Calculated properties

| Compound | Space group | System | Functional | Remark | Result |
|---|---|---|---|---|---|
| Sr4SnO6 | R-3c | holes | r2SCAN with spin–orbit coupling | The holes are so heavy that they may hop rather than move in bands, which the calculation assumes | Seebeck coefficient at 600 K and a carrier concentration of 1e+18 cm⁻³ 854 uV/K; Seebeck coefficient at 600 K and a carrier concentration of 1e+19 cm⁻³ 656 uV/K; Seebeck coefficient at 600 K and a carrier concentration of 1e+20 cm⁻³ 457 uV/K; Seebeck coefficient at 600 K and a carrier concentration of 1e+21 cm⁻³ 258 uV/K |
| monoclinic CuAlSeS | Cc | holes | r2SCAN with spin–orbit coupling | - | largest ratio of power factor to scattering time at 300 K 8.4 ×10¹⁰ W/(m K² s); largest ratio of power factor to scattering time at 600 K 28 ×10¹⁰ W/(m K² s); largest ratio of power factor to scattering time at 900 K 44 ×10¹⁰ W/(m K² s) |
| orthorhombic YSn₂ intermetallic | Cmcm | - | PBEsol with spin–orbit coupling | - | a-axis resistivity at 300 K 23 μΩ-cm; b-axis resistivity at 300 K 26 μΩ-cm; electrical resistivity along the c axis at 300 K 16 μΩ-cm |
| 3R-molybdenum sulfoselenide | - | - | HSE06 with spin–orbit coupling | - | carrier concentration n = p in the undoped material at 900 K 4e+16 cm⁻³ |